We ran DFT-r2SCAN on Cd4Zn4SSe7 [Pm] and found that its lattice constant a is 6.760 Å, its cell parameter along the b axis is 4.114 Å and its unit-cell parameter c is 14.50 Å. We ran DFT-r2SCAN on gallium on the silicon site (Ga_Si) (next to 6 Hf and 2 Si) in ZrSi2-type hafnium disilicide (5% Ga-doped) and found that its lattice constant a is 3.665 Å, its cell parameter along the b axis is 14.60 Å, its unit-cell parameter c is 3.647 Å, its avg. dopant–NN distance (8 neighbors) is 2.726 Å and its relative change in mean atomic volume is 0.511 %. When Ge15SbS2Se12Te2 [Cm] is calculated with r2SCAN+rVV10, the lattice constant a is 22.27 Å, the cell parameter along the b axis is 7.652 Å and the unit-cell parameter c is 9.000 Å. We ran DFT-r2SCAN on AtCa2Sb [R-3m, rhombohedral] and found that its lattice constant a is 4.670 Å and its unit-cell parameter c is 23.09 Å. When iron on the aluminum site (Fe_Al) in Al2La6NO [Fm-3m, cubic] (1 out of 8) is calculated with DFT-r2SCAN (remark: doubtful: the run may have ended in a false, metastable or unconverged electronic or spin state), the lattice constant a is 10.13 Å, the avg. dopant–NN distance (12 neighbors) is 3.572 Å and the relative change in mean atomic volume is -0.072 %. We ran DFT-r2SCAN on tin on the phosphorus site (Sn_P) (site 2 of 2) in Al2NP [P3m1, trigonal] (1 out of 8) and found that its lattice constant a is 3.451 Å, its unit-cell parameter c is 11.77 Å, its avg. dopant–NN distance (4 neighbors) is 2.597 Å and its relative change in mean atomic volume is 1.035 %. We ran DFT-r2SCAN on yttrium on the strontium site (Y_Sr) in Ag5Sr [F-43m, cubic] (1 out of 4) and found that its lattice constant a is 7.909 Å, its avg. dopant–NN distance (16 neighbors) is 3.235 Å and its relative change in mean atomic volume is -1.353 %. We ran DFT-r2SCAN on barium on the cesium site (Ba_Cs) in Au3CsK2Sb2 [R-3m, rhombohedral] (1 out of 4) and found that its lattice constant a is 6.383 Å, its unit-cell parameter c is 21.51 Å, its avg. dopant–NN distance (18 neighbors) is 4.034 Å and its relative change in mean atomic volume is -2.906 %. We ran DFT-PBEsol on indium on the gold site (In_Au) in AuBi2Y [C2/m, monoclinic] (1 out of 8) and found that its lattice constant a is 6.545 Å, its cell parameter along the b axis is 6.546 Å, its unit-cell parameter c is 10.12 Å, its avg. dopant–NN distance (12 neighbors) is 3.171 Å and its relative change in mean atomic volume is 0.894 %. When GaNbZr [I4/mmm, tetragonal] is calculated with DFT-r2SCAN, the lattice constant a is 3.857 Å, the unit-cell parameter c is 15.23 Å, the theoretical density is 7.442 g cm⁻³, the avg. NN distance r_NN is 2.781 Å and the shortest interatomic distance is 2.727 Å. When Ti substituting for Zr in Zr2V3Mn [R-3m] (1 in 8) is calculated with DFT-r2SCAN, the lattice constant a is 5.279 Å, the unit-cell parameter c is 11.66 Å, the avg. dopant–NN distance (16 neighbors) is 3.000 Å and the relative change in mean atomic volume is -1.323 %. We ran DFT-r2SCAN on rhenium on the aluminum site (Re_Al) (site 2 of 3) in Al5W [P6322, hexagonal] (2.5% Re-doped) and found that its lattice constant a is 4.854 Å, its unit-cell parameter c is 8.870 Å, its avg. dopant–NN distance (12 neighbors) is 2.740 Å and its relative change in mean atomic volume is -0.133 %. We ran DFT-r2SCAN on S substituting for Sn in antiperovskite Ca3SnO [Pm-3m] (1 in 7) and found that its lattice constant a is 4.796 Å, its avg. dopant–NN distance (12 neighbors) is 3.426 Å and its relative change in mean atomic volume is -1.296 %. We ran DFT-r2SCAN on rhodium on the iridium site (Rh_Ir) in A15 IrTi3 (1 out of 8) and found that its lattice constant a is 5.000 Å, its avg. dopant–NN distance (12 neighbors) is 2.804 Å and its relative change in mean atomic volume is 0.052 %. When palladium on the yttrium site (Pd_Y) in YB6 (yttrium hexaboride) [Pm-3m, cubic] (1 out of 4) is calculated with DFT-PBEsol, the lattice constant a is 4.120 Å, the avg. dopant–NN distance (24 neighbors) is 3.084 Å and the relative change in mean atomic volume is 3.112 %. When aluminum on the germanium site (Al_Ge) (4-fold site) in CeGe3Ir [I4mm, tetragonal] (1 out of 15) is calculated with DFT-PBEsol, the lattice constant a is 4.351 Å, the unit-cell parameter c is 10.05 Å, the avg. dopant–NN distance (4 neighbors) is 2.566 Å and the relative change in mean atomic volume is -0.142 %.